Computed values

compound; system; functional; remark; result
the aqueous cleavage of the In-P bond of In(OH)2(H2O)-PH2 (a cluster model of InP) by acetic acid; 3 further explicit waters, etchant at 1 mol/L, an alternative to the lowest path found, a path on which the metal first binds the new group; ωB97M-V/C-PCM//B3LYP-D4; "this method missed its lab check; the metal has fewer neighbors than in many solids, so may react far more easily than its film; the metal may hold too few waters; ωB97M-V's barriers on metals are below measured ones"; Gibbs energy barrier at 25 °C (largest rise from the reactants or any minimum reached first) 115.8 kJ/mol
the aqueous cleavage of the Si-C bond of Si(OH)3-CH2SiH3 (a cluster model of SiC or SiCO) by F⁻; 1 further explicit water, etchant at 1 mol/L, associative path; ωB97M-V/C-PCM//B3LYP-D4; "this method missed its lab check; B3LYP-D4 and ωB97M-V disagree, so the saddle may be misplaced; with so few waters the separated reactants lie too high, so the etchant seems too reactive"; "Gibbs energy barrier at 25 °C (largest rise from the reactants or any minimum reached first) 104.2 kJ/mol; log10 of the Eyring rate per bond in s⁻¹ (25 °C, 1 mol/L of etchant) -5.5"
hydrolytic cleavage of the silicon–oxygen bond of the SiO2 model compound Si(OH)3-OSi(OH)F2 facilitated by aqueous H3PO4; plus 3 explicit H2O, etchant conc. 1 M, proceeding associatively; r2SCAN-D4/SMD//B3LYP-D4; this method missed its lab check; "Gibbs energy barrier at 25 °C (largest rise from the reactants or any minimum reached first) 72.7 kJ/mol; log10 of the Eyring rate per bond in s⁻¹ (25 °C, 1 mol/L of etchant) 0.1"
neutral Si–N bond hydrolysis in Si(CH3)(OH)2–NHSiH3 (SiCN cluster model) in water; 3 additional explicit water molecules, pure water, associative mechanism; PBE0-D3(BJ)/SMD//B3LYP-D4; "this method missed its lab check; ωB97M-V's Si-N barriers are far below those from measured etch rates"; "Gibbs energy barrier at 25 °C (largest rise from the reactants or any minimum reached first) 94.3 kJ/mol; log10 of the Eyring rate per bond in s⁻¹ (25 °C, in pure water) -3.7"
hydrolytic cleavage of the Si–N bond of Si(OH)2-NH in the cyclic silicon nitride cluster Si(OH)2NH(SiH2NH) by aqueous acid (H3O⁺); 3 added explicit waters, c(etchant) = 1 mol/L, associative path instead of the lowest path located; LC-ωPBE-D3(BJ)/SMD//B3LYP-D4; "this method missed its lab check; the vibrations don't confirm a saddle; ωB97M-V's Si-N barriers are far below those from measured etch rates"; Gibbs energy barrier at 25 °C (largest rise from the reactants or any minimum reached first) 13.5 kJ/mol
Ge-Si bond oxidation by HO2⁻(aq) (Ge(OSiH3)2(SiH3)-SiH3 cluster, model for SiGe under native oxide); reactants plus 3 explicit H2O, etchant conc. 1 M, multistep oxidative route; ωB97M-V/C-PCM//B3LYP-D4; "this method missed its lab check; ωB97M-V's barriers for Ge and SiGe are far above those from measured etch rates"; "Gibbs energy barrier at 25 °C (largest rise from the reactants or any minimum reached first) 35.3 kJ/mol; log10 of the Eyring rate per bond in s⁻¹ (25 °C, 1 mol/L of etchant) 6.6"
the aqueous cleavage of the Si-C bond of Si(OSiH3)(OH)2-CH3 (a cluster model of a low-k organosilicate) by HF2⁻; 3 further explicit waters, etchant at 1 mol/L, associative path; ωB97M-V/C-PCM//B3LYP-D4; this method missed its lab check; "Gibbs energy barrier at 25 °C (largest rise from the reactants or any minimum reached first) 163.2 kJ/mol; log10 of the Eyring rate per bond in s⁻¹ (25 °C, 1 mol/L of etchant) -15.8"
breaking of the Si-Ge bond in a cluster model of SiGe, Si(GeH3)F2-GeH3, on reaction with OH⁻ in the aqueous phase; plus 3 explicit H2O, etchant conc. 1 M, proceeding associatively; LC-ωPBE-D3(BJ)/SMD//B3LYP-D4; "this method missed its lab check; rough, as its top isn't a saddle; ωB97M-V's barriers for Ge and SiGe are far above those from measured etch rates"; "Gibbs energy barrier at 25 °C (largest rise from the reactants or any minimum reached first) 44.8 kJ/mol; log10 of the Eyring rate per bond in s⁻¹ (25 °C, 1 mol/L of etchant) 4.9"
Ge-Si bond oxidation in SiGe (modeled as a Ge(OH)3-SiH3 cluster) by peracetic acid (PAA) in aqueous solution; reactants plus 3 explicit H2O, etchant conc. 1 M, multistep oxidative route; ωB97M-V/C-PCM//B3LYP-D4; "this method missed its lab check; ωB97M-V's barriers for Ge and SiGe are far above those from measured etch rates"; "Gibbs energy barrier at 25 °C (largest rise from the reactants or any minimum reached first) 76.9 kJ/mol; log10 of the Eyring rate per bond in s⁻¹ (25 °C, 1 mol/L of etchant) -0.7"
wet-chemical Si-H bond oxidation by aqueous H2O2 in a Si(GeH3)F2-H cluster representing SiGe; reactants plus 3 explicit H2O, etchant conc. 1 M, multistep oxidative route; PBE0-D3(BJ)/SMD//B3LYP-D4; this method missed its lab check; "Gibbs energy barrier at 25 °C (largest rise from the reactants or any minimum reached first) 70.9 kJ/mol; log10 of the Eyring rate per bond in s⁻¹ (25 °C, 1 mol/L of etchant) 0.4"
aqueous cleavage of the Ge-H bond of GeH(GeH3)2-H (a cluster model of germanium) by water (helped by ethylenediamine); 3 added explicit waters, c(etchant) = 1 mol/L, direct no-adduct path instead of the lowest path located; LC-ωPBE-D3(BJ)/SMD//B3LYP-D4; "this method missed its lab check; ωB97M-V's barriers for Ge and SiGe are far above those from measured etch rates"; Gibbs energy barrier at 25 °C (largest rise from the reactants or any minimum reached first) 156.7 kJ/mol
the aqueous cleavage of the Si-N bond of SiF3-N(SiH3)2 (a cluster model of silicon nitride) by H2PO4⁻; 3 further explicit waters, etchant at 1 mol/L, an alternative to the lowest path found, associative path; ωB97M-V/SMD//B3LYP-D4; "this method missed its lab check; ωB97M-V's Si-N barriers are far below those from measured etch rates"; Gibbs energy barrier at 25 °C (largest rise from the reactants or any minimum reached first) 50.5 kJ/mol
oxidation of the Si–H bond in the silicon cluster model SiH2(SiH3)–H by aqueous H2O2; oxidation by a one-step mechanism, 1 mol dm⁻³ etchant, 3 explicit water molecules added; DLPNO-CCSD(T)/CBS//B3LYP-D4 plus ωB97M-V/SMD solvation; this method missed its lab check; "Gibbs energy barrier at 25 °C (largest rise from the reactants or any minimum reached first) 148.1 kJ/mol; log10 of the Eyring rate per bond in s⁻¹ (25 °C, 1 mol/L of etchant) -13.2"
HF2⁻-induced Si–N bond breaking in water at the Si(NH2)-NH vertex of a Si4(NH)6 cage that represents silicon nitride and carries H at its remaining vertices; 3 added explicit waters, c(etchant) = 1 mol/L, associative path instead of the lowest path located; LC-ωPBE-D3(BJ)/SMD//B3LYP-D4; "this method missed its lab check; ωB97M-V's Si-N barriers are far below those from measured etch rates"; Gibbs energy barrier at 25 °C (largest rise from the reactants or any minimum reached first) 42.0 kJ/mol
aqueous cleavage of the Si-O bond of Si(CH3)3-OSiH3 (a cluster model of a low-k organosilicate) by acetic acid; plus 3 explicit H2O, etchant conc. 1 M, proceeding associatively; ωB97M-V/C-PCM//B3LYP-D4; this method missed its lab check; "Gibbs energy barrier at 25 °C (largest rise from the reactants or any minimum reached first) 133.8 kJ/mol; log10 of the Eyring rate per bond in s⁻¹ (25 °C, 1 mol/L of etchant) -10.6"
reaction of NH2OH, via its O atom, with the Ga2O3 cluster model Ga(OH)2(H2O)-OGa(OH)2(H2O) that breaks the Ga–O bond in aqueous solution; 3 addl. explicit H2O, 1 M etchant, alt. path (not lowest found), ligand association at the metal first; ωB97M-V/SMD//B3LYP-D4; "this method missed its lab check; the metal has fewer neighbors than in many solids, so may react far more easily than its film; the metal may hold too few waters; ωB97M-V's barriers on metals are below measured ones; forms with a further bridge, which can be much lower, were left out"; Gibbs energy barrier at 25 °C (largest rise from the reactants or any minimum reached first) 42.2 kJ/mol